Q: What does DFT-PBEsol give for TaNbGe (P3m1)?
A: The elastic tensor component C$_{13}$ is 148.9 GPa, the elastic tensor component C$_{33}$ is 263.7 GPa, the elastic tensor component C$_{44}$ is 77.91 GPa, the intraband plasma frequency ω$_p$ (isotropic average) is 4.724 eV, the basal-plane Drude plasma energy ħω_p is 4.713 eV and the Drude plasma frequency for light polarized along c is 4.747 eV.